Simulation summary

| Crystal | Symmetry | Case | Theory | Result |
|---|---|---|---|---|
| Sn3Ni2 | - | (0001)-cut slab, about 12 Å thick | MGGAC | workfunction 4.16 eV |
| Zn4SSe2Te | Amm2, orthorhombic | - | PBEsol | electron effective mass 0.10 m_0 |
| Cu2CdSiS3Se | Cm | (010) surface, 3.9 Å film | r2SCAN | ionisation energy 5.82 eV |
| Mo2GaC MAX phase | P63/mmc | W substituting for Mo, 1 in 16 | HSE06 | electronic DOS in a window of about ±0.4 eV centered on the Fermi energy 0.441 states/eV per atom |